Calculated properties

AlGa₂Ni₃ in P3̄m1 by DFT-r2SCAN → bulk modulus K 177 GPa
WMoO6 in P-1 by DFT-r2SCAN → bulk modulus K 41 GPa
ordered LaY₂Ni₂CuSi₅Se₀.₂₅S₀.₇₅ in Fmm2 by DFT-r2SCAN → bulk modulus K 110 GPa
Al₅La₃SiO₁₄ in P3 by DFT-r2SCAN → bulk modulus K 120 GPa
NbBi₃O₈ in P1̄ by DFT-r2SCAN → bulk modulus K 103 GPa
Hg3InAsSF4 in P3m1 by DFT-r2SCAN → bulk modulus K 34 GPa
LaZr35 in P6/mmm by DFT-r2SCAN → bulk modulus K 94 GPa
ordered TiGe₀.₁₂₅Si₀.₈₇₅ in Pm by DFT-r2SCAN → bulk modulus K 152 GPa
V₂PbO₇ in R3̄c by r2SCAN+U → bulk modulus K 28 GPa
ZrVBi in I4/mmm by r2SCAN+rVV10 → bulk modulus K 89 GPa
Hf₂KS₄ in P2₁/m by DFT-r2SCAN → bulk modulus K 40 GPa
lutetium tritelluride in P1̄ by r2SCAN+rVV10 → bulk modulus K 27 GPa